DFT results

wurtzite GaN (P63mc), Mn on Ga's site next to interstitial Li, charge 0, spin 5/2, about Cs symmetry, nucleus: Ga with 4 N at 1.92 to 1.96 Å, 3.18 Å from the atom with the most spin, mean of 2 alike by PBEsol on HSE06 geometries => e²qQ/h for ⁶⁹Ga -8.94 MHz, local spin population from Voronoi analysis 0.014 electrons